First-principles data

Crystal, Case, Functional, Remark, "Relaxation energy (charge +2, from the geometry of charge +1) [eV]", "Huang Rhys factor (charge +2, from the geometry of charge +1)", "Effective phonon energy (charge +2, along the +2/+1 configuration coordinate) [meV]", "Relaxation energy (charge +1, from the geometry of charge +2) [eV]", "Huang Rhys factor (charge +1, from the geometry of charge +2)", "Effective phonon energy (charge +1, along the +2/+1 configuration coordinate) [meV]"
wurtzite gallium nitride, "P–vacancy defect pair (P(N)–V(N)), overall spin moment 1 μB when the defect charge is +2, 0 μB when it is +1", HISS, one charge is never the lowest (negative U); such values missed their lab check, 0.83, 33, 22, 0.95, 33, 25